DFT results

With DFT-r2SCAN, we obtain for a Hf atom occupying a Nb lattice site in t-lanthanum orthoniobate (dopant: Hf, 25%) a net spin moment of the cell of 1 μB and a largest spin moment on one atom of 0.137 μB.

With DFT-PBEsol, we obtain for Ga2Al3P3Sb2 (space group Imm2) a lowest optical phonon at the zone centre (negative if imaginary) of 57.15 cm⁻¹.

With DFT (LDA), we obtain for a neutral Tl monovacancy in rhombohedral CsLiTlBi (space group R3m) (32-atom simulation cell) a theoretical widest gap near the Fermi level of 0.414 eV and a theoretical gap between filled and empty levels of 0.000 eV.

Calculations on an As atom occupying a Se lattice site (site 4 of 5) in triclinic Mo4ReS5Se5 (space group P1) (1/10 substitution) with HISS (remark: doubtful: the cells may differ in a second way, such as a distortion that only some of them made, so their differences needn't come from the stated change) yield a net spin moment of the cell of 1 μB and a largest spin moment on one atom of 0.484 μB.